First-principles data

DFT-HSE06 run on monoclinic Ga₂O₃, pair made of Be substituting for Ga and Fe substituting for Ga, most favourable atomic arrangement for each defect charge (remark: not checked against measurements) finished: trace of the relaxation volume tensor for q = +1, E_F at the VBM = -8.6 Å³, relaxation volume (charge state +1, electron reservoir at the CBM) = -1.2 Å³
DFT-PBEsol run on Ru [Fm-3m, cubic], compression ∥ [110], all other σ_ij = 0 (remark: the structure may change to another form before the highest stress; past the first instability in r2SCAN) finished: compressive Cauchy stress at a compressive strain of 16% = 121.6 GPa, compressive Cauchy stress at a compressive strain of 18% = 131.7 GPa, compressive Cauchy stress at a compressive strain of 20% = 155.9 GPa, compressive Cauchy stress at a compressive strain of 22% = 187.0 GPa, compressive Cauchy stress at a compressive strain of 24% = 225.3 GPa, compressive Cauchy stress at a compressive strain of 26% = 271.7 GPa
r2SCAN+rVV10//rev-vdW-DF2 run on reaction RuCl* → Ru* + Cl* on Ru/Si-terminated CsCl-type RuSi(110) precovered with 14.4 Si per nm², A = 0.97 nm² (remark: the same calculation in rev-vdW-DF2 missed its lab check on clean surfaces' barriers; the surface itself rearranges) finished: reverse E_a relative to isolated adsorbed products = 0.30 eV, change in apparent activation energy relative to the clean surface, both measured from the gas phase = -2.37 eV
DFT-HSE06 run on missing O atom near the interface of amorphous La₂O₃ with amorphous HfO₂, distance to interface 2 = 4.1 Å, in a-HfO₂, Hf coordination number 3 (remark: one site in one model; a metastable level; the glass itself may hold the carrier; this method missed its lab check) finished: E_t − E_v (0/-1), a-La₂O₃ = 4.25 eV, (0/-1) charge transition level below the CBM of amorphous La₂O₃ = 0.47 eV, E_t − E_v (0/-1), a-HfO₂ = 5.00 eV, (0/-1) charge transition level below the CBM of amorphous HfO₂ = 0.56 eV, E_t − E_v (-1/-2), a-La₂O₃ = 4.17 eV, (-1/-2) charge transition level below the CBM of amorphous La₂O₃ = 0.56 eV
HISS run on Ga vacancy near the interface between SiO₂ and GaN(1-100), 1.5 Å into the GaN from interface 2, at a site bonded to 4 N, Fermi level at the VBM of GaN, against α-Ga (remark: one site in one model; a hybrid's energy for a metal is a doubtful reference; not checked against measurements) finished: E_form(q = 0) = 7.67 eV, E_form(q = -1) = 9.46 eV, E_form(q = -2) = 11.66 eV
DFT-r2SCAN run on WC [P-6m2, hexagonal], WC structure, uniaxial tensile stress along [2-1-10] superimposed on a constant 4 GPa hydrostatic pressure, stress and strain measured from the pressurized state finished: lateral strain ε_lat parallel to [0001] at 15% axial extension = -1.8 %, lateral strain ε_lat parallel to [0001] at 17.5% axial extension = -2.0 %, lateral strain ε_lat parallel to [0001] at 20% axial extension = -2.2 %, lateral strain ε_lat parallel to [0001] at 22.5% axial extension = -2.4 %, lateral strain ε_lat parallel to [0001] at 25% axial extension = -2.7 %, lateral strain ε_lat parallel to [0001] at 27.5% axial extension = -3.0 %
ωB97M-V/SMD//B3LYP-D4 run on H₃PO₄-mediated Si–N bond breaking with H₃O⁺ participation in the Si(NH₂)₃-NH₂ cluster model of SiN_x in aqueous media, 3 additional explicit water molecules, 1 M preassociated etchant, alternative associative pathway, not the lowest path found (remark: this method missed its lab check; ωB97M-V's Si-N barriers are far below those from measured etch rates) finished: Gibbs energy of activation at 25 °C taken as the largest increase from the reactants or any preceding minimum = 71.9 kJ/mol
r2SCAN+rVV10 run on RuO₄ adsorbed on a bare CoSi₂(111) slab with a Si-Co-Si surface trilayer, molecular adsorption, coverage 0.91 nm⁻² (remark: partly dissociated, with a bond stretched by over 18%; at best metastable, as a reacted form is lower in r2SCAN+rVV10; a bond of the surface opens) finished: net Bader charge of the adsorbate = -3.93 e, change in work function on adsorption (ΔΦ) = 0.35 eV, absolute net spin population of the adsorbate from Hirshfeld analysis = 2.29 Bohr magnetons
ωB97M-V//ωB97X-D3(BJ) run on the gas-phase dissociation PdCpH → PdH + Cp (remark: not checked against measurements) finished: ΔE_diss(0 K) = 1.91 eV
DFT-r2SCAN run on cubic Y₂O₃, pair made of Al substituting for Y and N substituting for O, charge +3, C1 symmetry, local vibrational mode: the highest of 6 (remark: its lab check passed, but had no case like this) finished: ω_harm = 900 cm⁻¹, harmonic frequency ω with nitrogen-15 substituted for the defect's nitrogen-14 atom = 881 cm⁻¹
rev-vdW-DF2 on r2SCAN+rVV10 geometries run on organosilicate glass (SiCOH) with 25% of its bridges as Si-CH₂-Si (Si₃₂C₁₆O₄₈H₃₂ model), reaction Si-O + H2S → Si-SH + H-O of one molecule with one Si-O bond, minimum over the sampled bonds of this type (remark: the same calculation in r2SCAN+rVV10 missed its lab check on reaction energies; the glass is a bond-switching model) finished: ΔE_r with respect to the isolated gas molecule and the empty glass host (exothermic if < 0) = 0.28 eV
DFT-HSE06 run on baddeleyite (ZrO₂), pair made of Mg substituting for Zr and an interstitial H atom, charge 0, spin 1/2, about C1 symmetry, nucleus: O with 3 Zr at 2.08 to 2.17 Å and 1 O at 2.35 Å, 2.35 Å from the atom with the most spin (remark: this charge is never the stable one) finished: oxygen-17 hyperfine interaction tensor eigenvalue closest to zero = -3.18 MHz, ¹⁷O A-tensor eigenvalue of intermediate magnitude = -3.98 MHz, largest-magnitude principal value of the ¹⁷O hyperfine tensor = -114 MHz, core contribution to the ¹⁷O Fermi contact term = 31.4 MHz